Calculated properties

Q: What does ωB97M-V//PBE0-D3(BJ) give for the gas-phase reaction ZnH(NEtMe) → Zn(NEtMe) + H?
A: The enthalpy of bond dissociation at 298 K is 347.4 kJ mol⁻¹, the reaction free energy at 298 K and 1 bar is 312 kJ mol⁻¹, the reaction free energy at 500 K and 1 bar is 287 kJ mol⁻¹ and the reaction free energy at 700 K and 1 bar is 261 kJ mol⁻¹.

Q: What does ωB97M(2)//PBE0-D3(BJ) give for the gas-phase reaction GaCl(OiPr)2 → GaCl(OiPr) + OiPr (remark: not checked against measurements)?
A: The enthalpy of bond dissociation at 298 K is 378.9 kJ mol⁻¹.

Q: What does ωB97M-V//PBE0-D3(BJ) give for the gas-phase reaction SnCl2(NMe3) → SnCl2 + NMe3 (remark: not checked against measurements)?
A: The enthalpy of bond dissociation at 298 K is 111.4 kJ mol⁻¹, the reaction free energy at 298 K and 1 bar is 63 kJ mol⁻¹, the reaction free energy at 500 K and 1 bar is 29 kJ mol⁻¹ and the reaction free energy at 700 K and 1 bar is -4 kJ mol⁻¹.

Task: estimate the ωB97M-V//PBE0-D3(BJ) result for the gas-phase reaction Fe(dmbd)(CO)3 → Fe(dmbd)(CO)2 + CO (dmbd: 2,3-dimethylbutadiene) (remark: this method missed its lab check; unsure, as CCSD(T) disagrees; a ground state's spin is unsure).
Answer: enthalpy of bond dissociation at 298 K 159.0 kJ mol⁻¹, reaction free energy at 298 K and 1 bar 104 kJ mol⁻¹, reaction free energy at 500 K and 1 bar 66 kJ mol⁻¹ and reaction free energy at 700 K and 1 bar 29 kJ mol⁻¹

Task: estimate the CCSD(T)//PBE0-D3(BJ) result for the gas-phase reaction NbHF4 → NbF4 + H (remark: not checked against measurements).
Answer: enthalpy of bond dissociation at 298 K 234.7 kJ mol⁻¹

Q: What does ωB97M-V//PBE0-D3(BJ) give for the gas-phase reaction GeMe3(tBu) → GeMe3 + tBu?
A: The enthalpy of bond dissociation at 298 K is 300.3 kJ mol⁻¹, the reaction free energy at 298 K and 1 bar is 239 kJ mol⁻¹, the reaction free energy at 500 K and 1 bar is 197 kJ mol⁻¹ and the reaction free energy at 700 K and 1 bar is 156 kJ mol⁻¹.

Q: What does PBE0-D3(BJ) give for the gas-phase reaction P(nPr)3 → P(nPr)2 + nPr?
A: The enthalpy of bond dissociation at 298 K is 286.5 kJ mol⁻¹ and the entropy of reaction at 298 K and 1 bar is 208 J/(mol K).

Task: estimate the ωB97M(2)//PBE0-D3(BJ) result for the gas-phase reaction TiCl(OiPr)3 → Ti(OiPr)3 + Cl.
Answer: enthalpy of bond dissociation at 298 K 430.0 kJ mol⁻¹

Task: estimate the CCSD(T)//PBE0-D3(BJ) result for the gas-phase reaction In(CH2SiMe3)Cl2 → InCl2 + CH2SiMe3 (remark: not checked against measurements).
Answer: enthalpy of bond dissociation at 298 K 273.6 kJ mol⁻¹

Task: estimate the ωB97M-V//PBE0-D3(BJ) result for the gas-phase reaction Ge(NMe2)(OH)3 → Ge(NMe2)(OH)2 + OH (remark: not checked against measurements).
Answer: enthalpy of bond dissociation at 298 K 427.4 kJ mol⁻¹, reaction free energy at 298 K and 1 bar 380 kJ mol⁻¹, reaction free energy at 500 K and 1 bar 348 kJ mol⁻¹ and reaction free energy at 700 K and 1 bar 316 kJ mol⁻¹

Task: estimate the r²SCAN-D4//PBE0-D3(BJ) result for the gas-phase reaction SiCpH3 → SiCpH2 + H.
Answer: enthalpy of bond dissociation at 298 K 362.3 kJ mol⁻¹

Q: What does PBE0-D3(BJ) give for the gas-phase reaction Ge(CH2tBu)Cl3 → GeCl3 + CH2tBu?
A: The enthalpy of bond dissociation at 298 K is 308.2 kJ mol⁻¹ and the entropy of reaction at 298 K and 1 bar is 200 J/(mol K).

Q: What does ωB97M(2)//PBE0-D3(BJ) give for the gas-phase reaction Ru(cod)(CO)3 → Ru(CO)3 + cod (cod: 1,5-cyclooctadiene) (remark: not checked against measurements)?
A: The enthalpy of bond dissociation at 298 K is 276.4 kJ mol⁻¹.

Q: What does r²SCAN-D4//PBE0-D3(BJ) give for the gas-phase reaction MoH4 → MoH3 + H (remark: not checked against measurements)?
A: The enthalpy of bond dissociation at 298 K is 247.3 kJ mol⁻¹.

Q: What does r²SCAN-D4//PBE0-D3(BJ) give for the gas-phase reaction SiH3(vinyl) → SiH3 + vinyl (remark: not checked against measurements)?
A: The enthalpy of bond dissociation at 298 K is 369.3 kJ mol⁻¹.

Task: estimate the CCSD(T)//PBE0-D3(BJ) result for the gas-phase reaction AlMeCl2 → AlCl2 + Me (remark: not checked against measurements).
Answer: enthalpy of bond dissociation at 298 K 348.4 kJ mol⁻¹

Task: estimate the ωB97M-V//PBE0-D3(BJ) result for the gas-phase reaction TaCl(OH)4 → TaCl(OH)3 + OH (remark: not checked against measurements).
Answer: enthalpy of bond dissociation at 298 K 461.5 kJ mol⁻¹, reaction free energy at 298 K and 1 bar 406 kJ mol⁻¹, reaction free energy at 500 K and 1 bar 369 kJ mol⁻¹ and reaction free energy at 700 K and 1 bar 332 kJ mol⁻¹

Task: estimate the PBE0-D3(BJ) result for the gas-phase reaction GeMe3(nBu) → GeMe3 + nBu.
Answer: enthalpy of bond dissociation at 298 K 311.8 kJ mol⁻¹ and entropy of reaction at 298 K and 1 bar 194 J/(mol K)

Q: What does ωB97M-V//PBE0-D3(BJ) give for the gas-phase reaction ZnH(OEt) → Zn(OEt) + H?
A: The enthalpy of bond dissociation at 298 K is 343.3 kJ mol⁻¹, the reaction free energy at 298 K and 1 bar is 310 kJ mol⁻¹, the reaction free energy at 500 K and 1 bar is 286 kJ mol⁻¹ and the reaction free energy at 700 K and 1 bar is 262 kJ mol⁻¹.

Q: What does r²SCAN-D4//PBE0-D3(BJ) give for the gas-phase reaction Ge(NMe2) → Ge + NMe2 (remark: not checked against measurements)?
A: The enthalpy of bond dissociation at 298 K is 300.5 kJ mol⁻¹.

Q: What does r²SCAN-D4//PBE0-D3(BJ) give for the gas-phase reaction WCl2(NH2)4 → WCl(NH2)4 + Cl?
A: The enthalpy of bond dissociation at 298 K is 264.0 kJ mol⁻¹.

Task: estimate the CCSD(T)//PBE0-D3(BJ) result for the gas-phase reaction GaMe3(thf) → GaMe3 + THF (thf: tetrahydrofuran).
Answer: enthalpy of bond dissociation at 298 K 64.5 kJ mol⁻¹

Q: What does PBE0-D3(BJ) give for the gas-phase reaction AsCl2(NHtBu) → AsCl2 + NHtBu (remark: not checked against measurements)?
A: The enthalpy of bond dissociation at 298 K is 266.5 kJ mol⁻¹ and the entropy of reaction at 298 K and 1 bar is 191 J/(mol K).

Task: estimate the CCSD(T)//PBE0-D3(BJ) result for the gas-phase reaction ZnHMe → ZnMe + H.
Answer: enthalpy of bond dissociation at 298 K 341.0 kJ mol⁻¹

Task: estimate the ωB97M-V//PBE0-D3(BJ) result for the gas-phase reaction AgMe → Ag + Me (remark: may be wrong, to judge by measurements).
Answer: enthalpy of bond dissociation at 298 K 186.8 kJ mol⁻¹, reaction free energy at 298 K and 1 bar 153 kJ mol⁻¹, reaction free energy at 500 K and 1 bar 129 kJ mol⁻¹ and reaction free energy at 700 K and 1 bar 106 kJ mol⁻¹

Q: What does CCSD(T)//PBE0-D3(BJ) give for the gas-phase reaction Ge(NMe2)3 → Ge(NMe2)2 + NMe2 (remark: not checked against measurements)?
A: The enthalpy of bond dissociation at 298 K is 100.3 kJ mol⁻¹.

Task: estimate the ωB97M(2)//PBE0-D3(BJ) result for the gas-phase reaction GeMe3(NEtMe) → GeMe3 + NEtMe (remark: not checked against measurements).
Answer: enthalpy of bond dissociation at 298 K 321.9 kJ mol⁻¹

Task: estimate the CCSD(T)//PBE0-D3(BJ) result for the gas-phase reaction AlCl2(SH) → AlCl2 + SH (remark: not checked against measurements).
Answer: enthalpy of bond dissociation at 298 K 388.7 kJ mol⁻¹

Q: What does CCSD(T)//PBE0-D3(BJ) give for the gas-phase reaction RhCp(vtms)(CO) → RhCp(CO) + SiMe3(vinyl) (vtms: vinyltrimethylsilane) (remark: not checked against measurements; a ground state's spin is unsure)?
A: The enthalpy of bond dissociation at 298 K is 215.4 kJ mol⁻¹.

Task: estimate the ωB97M-V//PBE0-D3(BJ) result for the gas-phase reaction LaCl3(PH3) → LaCl3 + PH3 (remark: not checked against measurements).
Answer: enthalpy of bond dissociation at 298 K 62.2 kJ mol⁻¹, reaction free energy at 298 K and 1 bar 22 kJ mol⁻¹, reaction free energy at 500 K and 1 bar -7 kJ mol⁻¹ and reaction free energy at 700 K and 1 bar -35 kJ mol⁻¹

Task: estimate the PBE0-D3(BJ) result for the gas-phase reaction Mg(dmamp)2 → Mg(dmamp) + dmamp (dmamp: 1-dimethylamino-2-methyl-2-propoxo) (remark: not checked against measurements).
Answer: enthalpy of bond dissociation at 298 K 458.0 kJ mol⁻¹ and entropy of reaction at 298 K and 1 bar 228 J/(mol K)

Q: What does CCSD(T)//PBE0-D3(BJ) give for the gas-phase reaction P(iBu)Cl2 → PCl2 + iBu?
A: The enthalpy of bond dissociation at 298 K is 288.9 kJ mol⁻¹.